monoclinic Al3As4In4P3 (space group #8), mercury replacing aluminum (site 2 of 3), 1 in every 9 substituted by GGA-PBEsol (remark: doubtful) → total magnetization of the cell 0.396 μB, maximum site-projected spin moment 0.058 μB
tetragonal AlCaIr2Nb (space group #119) by GGA-PBEsol → enthalpy of formation -0.6 eV per atom
cubic PSr2(110) surface (space group #227), 11.0 Å thick film by HSE06 → calculated E_g 0.0 eV
H3CdSI3 (space group P1) by rVV10 → electron effective mass 0.25 m₀
orthorhombic Cu7Ni5 (space group #25), neutral missing nickel atom (site 2 of 5), 48-atom simulation cell, Ni-rich chemical potentials by r²SCAN → E_f 1.1 eV
MoRu (space group C2) by r²SCAN → average volume per atom 15 Å3/atom
NiSiO3 (space group C2/c) by r²SCAN → net magnetic moment μ 0.4 μB per atom
cubic As4La3U (space group #221) by r²SCAN (remark: doubtful) → ω_max(Γ) of the simulation cell 163.3 1/cm
orthorhombic Bi2Hf5In2Zr3 (space group #44) by SevenNet-0 (machine-learned potential) (remark: doubtful: it relaxed to a cell whose proportions differ from the given one's by over 8%) → bulk modulus B 103 GPa
hexagonal Cu3Sn (space group #194), ruthenium replacing copper, 1 in every 18 substituted by HSE06 (remark: doubtful) → substitution energy E_sub 0.4 eV
beta-Cl3Tc, two-dimensional (2D) nanosheet, number of layers: 2 by r2SCAN+D3(BJ) → average nearest-neighbor distance 2.361 Å, height difference Δz between the highest and lowest atoms 9.318 Å, mean layer spacing 5.993 Å
rhombohedral ClSc (space group #166), two-dimensional (2D) nanosheet, number of layers: 2 by rev-vdW-DF2 → electron work function 4.6 eV